First-principles data

HZO (Pc, monoclinic), complex formed by a Ta-for-Hf substitution and a Sr-for-Hf substitution, polar orthorhombic phase, Hf and Zr in alternate (001) planes, charge -2, spin 1/2, about C1 symmetry, nucleus: Hf with 7 O at 2.03 to 2.26 Å, 3.75 Å from the atom with the most spin by r²SCAN on HSE06 geometries -> net spin on the atom (in its Voronoi cell) 0.007 electrons
α-quartz silica (P3₂21, trigonal), complex formed by the K interstitial and an Al-for-Si substitution, charge +1, spin 1/2, about C1 symmetry, nucleus: Si with 4 O at 1.60 to 1.63 Å, 3.47 Å from the atom with the most spin by DD-PBE0 on HSE06 geometries (remark: HSE06, which gave the structure, may spread the hole too far) -> net spin on the atom (in its Voronoi cell) -0.001 electrons
3C-silicon carbide, Mn-for-Si substitution, 3C polytype, charge -2, spin 5/2, about Td symmetry, nucleus: Si with 4 C at 1.82 to 1.90 Å, 3.08 Å from the atom with the most spin, mean of 12 alike by DD-PBE0 on HSE06 geometries -> net spin on the atom (in its Voronoi cell) 0.027 electrons
α-alumina (R-3c, rhombohedral), complex formed by a Zr-for-Al substitution and a F-for-O substitution, charge -1, spin 1/2, about C1 symmetry, nucleus: Zr with 5 O at 2.06 to 2.37 Å and 1 F at 2.11 Å, part of the defect and with the most spin by hybrid DFT (HSE06) -> net spin on the atom (in its Voronoi cell) 0.587 electrons, net s spin on the atom (in its PAW sphere) 0.048 electrons, net p spin on the atom (in its PAW sphere) 0.004 electrons, net d spin on the atom (in its PAW sphere) 0.409 electrons, net f spin on the atom (in its PAW sphere) 0.001 electrons